a-InGaZnO₄, Zn atom (bonded to 4 O; 3.99 Å from the defect) at an O vacancy (charge 0; the missing O was bonded to 1 In, 1 Ga and 2 Zn; nearest metals Ga at 1.5 Å, Zn at 1.7 Å, In at 2.3 Å, Zn at 2.6 Å and Zn at 3.3 Å); LAK on r²SCAN geometries (remark: such values missed their lab check; a learned potential made the glass); QCC C_Q for Zn-67 18.0 MHz